Calculated properties

formula & system & method & remark & result \\
\hline
gaseous diethylselenium (SeEt2) & Se atom (bonded to 2 C), isolated, in vacuum & PBEsol ΔSCF on r²SCAN+rVV10 geometries & its lab check passed, but lacked some of these elements & Se 3d5/2 XPS peak shift in binding energy, referenced to Se with 2 bonded H neighbours in H$_2$Se vapour -1.62 eV \\
bare NiAl(110) & Se atom (bonded to 2 H, and to Ni of the surface) of intact adsorbed H2Se, coverage 1.08 per nm² & r²SCAN ΔSCF on r²SCAN+rVV10 geometries & not checked against measurements; at best metastable, as a reacted form is lower & shift in Se 3d5/2 core ionisation energy (binding energy plus adsorbate-free surface work function) relative to selenium attached to 2 H in H$_2$Se gas -1.40 eV; initial-state contribution to ΔCEBE(Se 3d5/2) w.r.t. Se bonded to 2 H in an isolated H$_2$Se molecule, with the work function φ of the adsorbate-free slab added 2.02 eV; core-hole relaxation component of the selenium 3d5/2 binding energy shift relative to Se bonded to 2 H in an isolated H$_2$Se molecule, vacuum-aligned by adding the work function of the adsorbate-free slab -3.42 eV \\